Computed values

Calculations on BeCdSb4Si2 [I-4, #82] with Boltzmann equation in r2SCAN yield a lattice thermal conductivity anisotropy ratio κ_max/κ_min at 300 K (BTE, r2SCAN) of 1.29, a worst-direction phonon thermal conductivity kph at 300 K (Boltzmann transport, r2SCAN) of 12.55 W/m-K, a mean fractional phonon linewidth ⟨Γ/ω⟩ at T = 300 K from r²SCAN of 0.5 % and a r2SCAN BTE lattice thermal conductivity at 300 K, averaged over x, y and z of 14.93 W/m-K.

Calculations on S2SeZn3 [Cc, #9] with Boltzmann equation in r2SCAN yield a lattice thermal conductivity anisotropy ratio κ_max/κ_min at 300 K (BTE, r2SCAN) of 1.16, a r2SCAN phonon thermal conductivity κph in the direction of poorest heat conduction at 300 K of 16.6 W/m-K, a mean phonon Γ/ω at 300 K (r2SCAN BTE) of 1.48 % and a r2SCAN BTE lattice thermal conductivity at 300 K, averaged over x, y and z of 17.89 W/m-K.

With Boltzmann equation in r2SCAN, we obtain for pyrite-type PbO2 [Pa-3] (remark: without scattering by electrons) a lattice thermal conductivity anisotropy ratio κ_max/κ_min at 300 K (BTE, r2SCAN) of 1.00, a worst-direction phonon thermal conductivity kph at 300 K (Boltzmann transport, r2SCAN) of 4.78 W/m-K and an orientationally averaged κ_lat at 300 K from r2SCAN of 4.8 W/m-K.

With Boltzmann equation in r2SCAN, we obtain for Mo3NZn3 [Fd-3m, #227] (remark: without scattering by electrons; metallic, and in good metals electrons carry most of the heat; the lattice part leaves out scattering by electrons, so may be too high) a lattice thermal conductivity anisotropy ratio κ_max/κ_min at 300 K (BTE, r2SCAN) of 1.00, a worst-direction phonon thermal conductivity kph at 300 K (Boltzmann transport, r2SCAN) of 8.92 W/m-K, a r2SCAN BTE lattice thermal conductivity at 300 K, averaged over x, y and z of 8.92 W/m-K and an average lattice thermal conductivity at 300 K for a grain size of 20 nm (r2SCAN) of 3.07 W/m-K.

With Boltzmann equation in r2SCAN, we obtain for As2Mn2Ra [I4/mmm, #139] (remark: without scattering by spins) a lattice thermal conductivity anisotropy ratio κ_max/κ_min at 300 K (BTE, r2SCAN) of 1.64, a worst-direction phonon thermal conductivity kph at 300 K (Boltzmann transport, r2SCAN) of 2.60 W/m-K and an orientationally averaged κ_lat at 300 K from r2SCAN of 3.72 W/m-K.

With Boltzmann equation in r2SCAN+rVV10, we obtain for As2MnSr2 [Ibam, #72] (remark: without scattering by spins) a lattice thermal conductivity anisotropy ratio κ_max/κ_min at 300 K (BTE, r2SCAN) of 1.67, a worst-direction phonon thermal conductivity kph at 300 K (Boltzmann transport, r2SCAN) of 2.24 W/m-K and an average κ_lat (r2SCAN+vdW, 300 K) of 2.83 W/m-K.

With Boltzmann equation in r2SCAN, we obtain for AgTe2 [Pa-3, #205] (remark: without scattering by electrons; metallic, and in good metals electrons carry most of the heat; the lattice part leaves out scattering by electrons, so may be too high) a lattice thermal conductivity anisotropy ratio κ_max/κ_min at 300 K (BTE, r2SCAN) of 1.00, a worst-direction phonon thermal conductivity kph at 300 K (Boltzmann transport, r2SCAN) of 0.72 W/m-K and an orientationally averaged κ_lat at 300 K from r2SCAN of 0.70 W/m-K.

With Boltzmann equation in r2SCAN, we obtain for Mg2SeS [P-4m2] a lattice thermal conductivity anisotropy ratio κ_max/κ_min at 300 K (BTE, r2SCAN) of 1.29, a worst-direction phonon thermal conductivity kph at 300 K (Boltzmann transport, r2SCAN) of 17.15 W/m-K, a mean fractional phonon linewidth ⟨Γ/ω⟩ at T = 300 K from r²SCAN of 0.7 % and a r2SCAN BTE lattice thermal conductivity at 300 K, averaged over x, y and z of 20.44 W/m-K.

Calculations on Cd4ZnTe5 [R3m] with Boltzmann equation in r2SCAN yield a lattice thermal conductivity anisotropy ratio κ_max/κ_min at 300 K (BTE, r2SCAN) of 1.04, a worst-direction phonon thermal conductivity kph at 300 K (Boltzmann transport, r2SCAN) of 3.85 W/m-K, a mean fractional phonon linewidth ⟨Γ/ω⟩ at T = 300 K from r²SCAN of 2.3 % and a r2SCAN BTE lattice thermal conductivity at 300 K, averaged over x, y and z of 3.96 W/m-K.

Calculations on Zr3Al2O [P4132] with Boltzmann equation in r2SCAN (remark: without scattering by electrons; metallic, and in good metals electrons carry most of the heat; the lattice part leaves out scattering by electrons, so may be too high) yield a lattice thermal conductivity anisotropy ratio κ_max/κ_min at 300 K (BTE, r2SCAN) of 1.00, a worst-direction phonon thermal conductivity kph at 300 K (Boltzmann transport, r2SCAN) of 9.90 W/m-K and a r2SCAN BTE lattice thermal conductivity at 300 K, averaged over x, y and z of 9.90 W/m-K.

Calculations on Mn2P2Sr [I4/mmm, #139] with Boltzmann equation in r2SCAN (remark: without scattering by spins) yield a lattice thermal conductivity anisotropy ratio κ_max/κ_min at 300 K (BTE, r2SCAN) of 2.26, a worst-direction phonon thermal conductivity kph at 300 K (Boltzmann transport, r2SCAN) of 2.89 W/m-K and an orientationally averaged κ_lat at 300 K from r2SCAN of 5.31 W/m-K.

With Boltzmann equation in r2SCAN+rVV10, we obtain for AgCdCuSiTe4 [I-4, #82] a lattice thermal conductivity anisotropy ratio κ_max/κ_min at 300 K (BTE, r2SCAN) of 1.20, a worst-direction phonon thermal conductivity kph at 300 K (Boltzmann transport, r2SCAN) of 1.75 W/m-K, a mode-averaged phonon linewidth normalized by frequency at 300 K in r2SCAN with van der Waals corrections of 3.0 % and a r2SCAN BTE lattice thermal conductivity at 300 K, averaged over x, y and z of 1.98 W/m-K.

With Boltzmann equation in r2SCAN+rVV10, we obtain for chalcopyrite copper aluminum telluride a lattice thermal conductivity anisotropy ratio κ_max/κ_min at 300 K (BTE, r2SCAN) of 1.03, a worst-direction phonon thermal conductivity kph at 300 K (Boltzmann transport, r2SCAN) of 10.71 W/m-K, a mode-averaged phonon linewidth normalized by frequency at 300 K in r2SCAN with van der Waals corrections of 0.9 % and a r2SCAN BTE lattice thermal conductivity at 300 K, averaged over x, y and z of 10.94 W/m-K. Experimentally, CuAlTe2 (I-42d) has a thermal conductivity of 0.032 W/(cm K) (chalcopyrite).

With Boltzmann equation in r2SCAN, we obtain for Mg2C [Fm-3m] a lattice thermal conductivity anisotropy ratio κ_max/κ_min at 300 K (BTE, r2SCAN) of 1.00, a worst-direction phonon thermal conductivity kph at 300 K (Boltzmann transport, r2SCAN) of 30.70 W/m-K, a mean fractional phonon linewidth ⟨Γ/ω⟩ at T = 300 K from r²SCAN of 2.7 % and a r2SCAN BTE lattice thermal conductivity at 300 K, averaged over x, y and z of 30.70 W/m-K.

With Boltzmann equation in r2SCAN, we obtain for YMoN2 [Pnma] (remark: without scattering by electrons; metallic, and in good metals electrons carry most of the heat; the lattice part leaves out scattering by electrons, so may be too high) a lattice thermal conductivity anisotropy ratio κ_max/κ_min at 300 K (BTE, r2SCAN) of 1.77, a worst-direction phonon thermal conductivity kph at 300 K (Boltzmann transport, r2SCAN) of 18.64 W/m-K, a r2SCAN BTE lattice thermal conductivity at 300 K, averaged over x, y and z of 24.27 W/m-K and an average lattice thermal conductivity at 300 K for a grain size of 20 nm (r2SCAN) of 7.25 W/m-K.

Calculations on SiTeY2 [R-3m, #166] with Boltzmann equation in r2SCAN (remark: without scattering by electrons; metallic, and in good metals electrons carry most of the heat; the lattice part leaves out scattering by electrons, so may be too high) yield a lattice thermal conductivity anisotropy ratio κ_max/κ_min at 300 K (BTE, r2SCAN) of 1.07, a worst-direction phonon thermal conductivity kph at 300 K (Boltzmann transport, r2SCAN) of 12.70 W/m-K and an orientationally averaged κ_lat at 300 K from r2SCAN of 12.98 W/m-K.

Calculations on Ba2N5W2 [C2/m, #12] with Boltzmann equation in r2SCAN+rVV10 (remark: without scattering by electrons) yield a lattice thermal conductivity anisotropy ratio κ_max/κ_min at 300 K (BTE, r2SCAN) of 1.31, a worst-direction phonon thermal conductivity kph at 300 K (Boltzmann transport, r2SCAN) of 1.99 W/m-K, a r2SCAN BTE lattice thermal conductivity at 300 K, averaged over x, y and z of 2.28 W/m-K and an average lattice thermal conductivity at 300 K for a grain size of 20 nm (r2SCAN+rVV10) of 1.56 W/m-K.

Calculations on Mo2O3 [R-3c] with Boltzmann equation in r2SCAN (remark: without scattering by electrons) yield a lattice thermal conductivity anisotropy ratio κ_max/κ_min at 300 K (BTE, r2SCAN) of 1.41, a worst-direction phonon thermal conductivity kph at 300 K (Boltzmann transport, r2SCAN) of 34.45 W/m-K, a r2SCAN BTE lattice thermal conductivity at 300 K, averaged over x, y and z of 39.11 W/m-K and an average lattice thermal conductivity at 300 K for a grain size of 20 nm (r2SCAN) of 10.28 W/m-K.

With Boltzmann equation in r2SCAN+rVV10, we obtain for MgBe2Te3 [Cc] a lattice thermal conductivity anisotropy ratio κ_max/κ_min at 300 K (BTE, r2SCAN) of 1.09, a worst-direction phonon thermal conductivity kph at 300 K (Boltzmann transport, r2SCAN) of 14.66 W/m-K, a mode-averaged phonon linewidth normalized by frequency at 300 K in r2SCAN with van der Waals corrections of 0.5 % and a r2SCAN BTE lattice thermal conductivity at 300 K, averaged over x, y and z of 15.46 W/m-K.

Calculations on CrPTe3 [C2/m, #12] with Boltzmann equation in r2SCAN+rVV10 (remark: without scattering by spins) yield a lattice thermal conductivity anisotropy ratio κ_max/κ_min at 300 K (BTE, r2SCAN) of 3.87, a smallest principal value of the lattice thermal conductivity tensor at 300 K from r²SCAN with van der Waals interactions of 0.621 W/m-K and a r2SCAN BTE lattice thermal conductivity at 300 K, averaged over x, y and z of 1.80 W/m-K.

With Boltzmann equation in r2SCAN, we obtain for O12RuY6 [R-3, #148] (remark: without scattering by electrons or spins) a lattice thermal conductivity anisotropy ratio κ_max/κ_min at 300 K (BTE, r2SCAN) of 1.25, a worst-direction phonon thermal conductivity kph at 300 K (Boltzmann transport, r2SCAN) of 3.01 W/m-K and an orientationally averaged κ_lat at 300 K from r2SCAN of 3.25 W/m-K.

With Boltzmann equation in r2SCAN, we obtain for half-Heusler BiPtSc (remark: without scattering by electrons) a lattice thermal conductivity anisotropy ratio κ_max/κ_min at 300 K (BTE, r2SCAN) of 1.00, a worst-direction phonon thermal conductivity kph at 300 K (Boltzmann transport, r2SCAN) of 12.02 W/m-K and an orientationally averaged κ_lat at 300 K from r2SCAN of 12.0 W/m-K.

With Boltzmann equation in r2SCAN, we obtain for stannite-type CdCu2SiTe4 a lattice thermal conductivity anisotropy ratio κ_max/κ_min at 300 K (BTE, r2SCAN) of 1.28, a worst-direction phonon thermal conductivity kph at 300 K (Boltzmann transport, r2SCAN) of 4.12 W/m-K, a mean phonon Γ/ω at 300 K (r2SCAN BTE) of 1.51 % and an orientationally averaged κ_lat at 300 K from r2SCAN of 4.9 W/m-K.

Calculations on AsHfTe [Immm, #71] with Boltzmann equation in r2SCAN (remark: without scattering by electrons; metallic, and in good metals electrons carry most of the heat; the lattice part leaves out scattering by electrons, so may be too high) yield a lattice thermal conductivity anisotropy ratio κ_max/κ_min at 300 K (BTE, r2SCAN) of 1.43, a worst-direction phonon thermal conductivity kph at 300 K (Boltzmann transport, r2SCAN) of 9.72 W/m-K and an orientationally averaged κ_lat at 300 K from r2SCAN of 12.31 W/m-K.

Calculations on ordered Ga0.75Al0.25Bi [P-43m, #215] with Boltzmann equation in r2SCAN (remark: without scattering by electrons; metallic, and in good metals electrons carry most of the heat; the lattice part leaves out scattering by electrons, so may be too high) yield a lattice thermal conductivity anisotropy ratio κ_max/κ_min at 300 K (BTE, r2SCAN) of 1.00, a worst-direction phonon thermal conductivity kph at 300 K (Boltzmann transport, r2SCAN) of 18.49 W/m-K and an orientationally averaged κ_lat at 300 K from r2SCAN of 18.49 W/m-K.

Calculations on La2C2Te [C2/c] with Boltzmann equation in r2SCAN (remark: without scattering by electrons; metallic, and in good metals electrons carry most of the heat; the lattice part leaves out scattering by electrons, so may be too high) yield a lattice thermal conductivity anisotropy ratio κ_max/κ_min at 300 K (BTE, r2SCAN) of 1.82, a worst-direction phonon thermal conductivity kph at 300 K (Boltzmann transport, r2SCAN) of 2.50 W/m-K, a r2SCAN BTE lattice thermal conductivity at 300 K, averaged over x, y and z of 3.29 W/m-K and an average lattice thermal conductivity at 300 K for a grain size of 20 nm (r2SCAN) of 1.79 W/m-K.

With Boltzmann equation in r2SCAN+rVV10, we obtain for CdZnSn2Sb4 [I-4] (remark: without scattering by electrons) a lattice thermal conductivity anisotropy ratio κ_max/κ_min at 300 K (BTE, r2SCAN) of 1.06, a worst-direction phonon thermal conductivity kph at 300 K (Boltzmann transport, r2SCAN) of 7.06 W/m-K and a r2SCAN BTE lattice thermal conductivity at 300 K, averaged over x, y and z of 7.32 W/m-K.

With Boltzmann equation in r2SCAN, we obtain for GaNd3Te2 [Immm, #71] (remark: without scattering by electrons; metallic, and in good metals electrons carry most of the heat; the lattice part leaves out scattering by electrons, so may be too high) a lattice thermal conductivity anisotropy ratio κ_max/κ_min at 300 K (BTE, r2SCAN) of 1.28, a worst-direction phonon thermal conductivity kph at 300 K (Boltzmann transport, r2SCAN) of 10.75 W/m-K and an orientationally averaged κ_lat at 300 K from r2SCAN of 12.2 W/m-K.

With Boltzmann equation in r2SCAN, we obtain for BaGd2S4 [Pnma, #62] (remark: without scattering by spins) a lattice thermal conductivity anisotropy ratio κ_max/κ_min at 300 K (BTE, r2SCAN) of 2.23, a worst-direction phonon thermal conductivity kph at 300 K (Boltzmann transport, r2SCAN) of 2.00 W/m-K and an orientationally averaged κ_lat at 300 K from r2SCAN of 2.93 W/m-K.

Calculations on CuIn2AsTe2 [I-4m2] with Boltzmann equation in r2SCAN (remark: without scattering by electrons) yield a lattice thermal conductivity anisotropy ratio κ_max/κ_min at 300 K (BTE, r2SCAN) of 1.44, a worst-direction phonon thermal conductivity kph at 300 K (Boltzmann transport, r2SCAN) of 6.75 W/m-K and a r2SCAN BTE lattice thermal conductivity at 300 K, averaged over x, y and z of 8.75 W/m-K.

With Boltzmann equation in r2SCAN+rVV10, we obtain for tin ditelluride [P-3m1, #164] (remark: without scattering by electrons; metallic, and in good metals electrons carry most of the heat; the lattice part leaves out scattering by electrons, so may be too high) a lattice thermal conductivity anisotropy ratio κ_max/κ_min at 300 K (BTE, r2SCAN) of 4.68, a worst-direction phonon thermal conductivity kph at 300 K (Boltzmann transport, r2SCAN) of 0.72 W/m-K and an average κ_lat (r2SCAN+vdW, 300 K) of 2.48 W/m-K.

Calculations on Al2AsCuSe2 [I-4m2, #119] with Boltzmann equation in r2SCAN+rVV10 yield a lattice thermal conductivity anisotropy ratio κ_max/κ_min at 300 K (BTE, r2SCAN) of 2.07, a worst-direction phonon thermal conductivity kph at 300 K (Boltzmann transport, r2SCAN) of 5.22 W/m-K, a mode-averaged phonon linewidth normalized by frequency at 300 K in r2SCAN with van der Waals corrections of 1.2 % and a r2SCAN BTE lattice thermal conductivity at 300 K, averaged over x, y and z of 8.96 W/m-K.